| crystal | space group | system | theory | mean initial-state estimate of the N 1s binding energy [eV] | range of the initial-state estimates of N 1s over the sites [eV] |
|---|---|---|---|---|---|
| MgHf2N3 | Immm, No. 71 | element: N | r²SCAN, initial state alone | 396.88 | 0.14 |